According to LC-ωPBE, a Si dangling bond (backed by three Si, a centre of the Pb family) near the interface of SiO₂/Si(110) interface (0.7 Å into the Si from interface 2, total charge 0, reaction: Si• + HF → Si-F + H) (remark: one path at one site in one model; the released atom ends up bonded, not free; an end point may not be fully relaxed; more than one step, with one saddle converged; not checked against measurements) has a transition-state energy relative to the isolated neutral dangling bond and gas-phase HF of 1.36 eV.
At the LC-ωPBE level, a gallium dangling bond back-bonded to three nitrogen atoms near the interface of SiO₂ on polar GaN faces (0.7 Å into the GaN from interface 1, the Ga face, (0001), of GaN against SiO2, total charge 0, reaction: among the atoms of Ga• + HF, a step that breaks N-Ga, Ga-F and O-H and forms Ga-H, Ga-F and Ga-O) (remark: one path at one site in one model; a more direct path may be much lower; more than one step, with one saddle converged; not checked against measurements) shows a transition-state energy relative to the isolated neutral dangling bond and gas-phase HF of 0.62 eV.
According to r²SCAN+rVV10, a Si-centred dangling bond with C₃ back-bonds near the nitrogen-incorporated SiO₂/4H-SiC polar-face interfaces (0.7 Å into the 4H-SiC from interface 1, the Si face, (0001), of 4H-SiC against nitrided SiO2, total charge 0, reaction: Si• + HF → Si-F + H) (remark: one path at one site in one model; not checked against measurements) has a transition-state energy relative to the isolated neutral dangling bond and gas-phase HF of 0.74 eV and an energy of the separated products relative to the separated reactants of -0.68 eV.
At the r2SCAN level, a silicon dangling bond back-bonded to three nitrogen atoms near the interface of Si₃N₄ on polar GaN faces (5.1 Å into the amorphous Si3N4 from interface 2, the N face, (000-1), of GaN against Si3N4, total charge 0, reaction: Si• + HF → Si-F + H) (remark: one path at one site in one model; a higher saddle may be missing; more than one step, with one saddle converged; not checked against measurements) shows a transition-state energy relative to the isolated neutral dangling bond and gas-phase HF of -0.15 eV.